Simulation summary

Mn2HfWO8 (space group Cmmm) by r2SCAN+rVV10 (remark: not the ground state) → hole mass (harmonic mean over directions) 0.637 m_e, largest spin moment on one atom 3.451 μB
LaFeAl2O6 (space group R3) by HSE06 hybrid DFT (remark: not the ground state) → energy of formation -2.84 eV/atom